Calculated properties

[r²SCAN] 2H-CuAlO2 [P63/mmc]: G = 88 GPa, modulus of elasticity = 229 GPa
[GGA-PBE] Tm2Pd4SnSb [R-3m]: G = 14.3 GPa, modulus of elasticity = 41 GPa